First-principles data

formula  symmetry  theory  result
cesium mercury aluminum bromide Cs2HgAlBr5  I4mm, tetragonal  r²SCAN+rVV10  hole mass (in the ab plane) 1.2 m_e; hole mass (along c) 6.4 m_e
thallium plutonium bromide TlPuBr5  C2/c, monoclinic  r²SCAN+rVV10  hole mass (at 7° from the normal to the ab plane) 1.5 m_e; hole mass (along b) 2.5 m_e; hole mass (at 7° from a) 3.2 m_e
FrCrV2O7  P2/c  r²SCAN+U  hole mass (along c) 8.1 m_e; hole mass (along b) 9.3 m_e
rubidium thallium gallium chloride RbTlGa2Cl8  R-3, rhombohedral  r²SCAN+rVV10  hole mass (in the ab plane) 7.8 m_e; hole mass (along c) 8.8 m_e